{"compound": "densified amorphous SiO2", "system": "reaction Si-O + HF → Si-F + H-O of one molecule with one Si-O bond, lowest found in a search over such bonds", "method": "r2SCAN on r2SCAN+rVV10 geometries", "remark": "barely checked against measurements; the glass is a bond-switching model; probably about 0.2 eV too low, to judge by coupled cluster on molecules", "E(TS) − E(free molecule) − E(empty glass) [eV]": 0.40}